Computed values

| crystal | space group | case | functional | result |
|---|---|---|---|---|
| Al1 C1 Nb2 | P63/mmc | keeping the Zr2AlC lattice | LDA | D(E) averaged from about 0.2 eV below to about 0.2 eV above EF 0.505 states/eV per atom |
| Si2 Ti1 Zr1 | Pmm2 | pressure: 15 GPa | WC | D(E) averaged from about 0.2 eV below to about 0.2 eV above EF 0.493 states/eV per atom; mean magnitude of the group velocity on the Fermi surface 5.088 10⁵ m/s |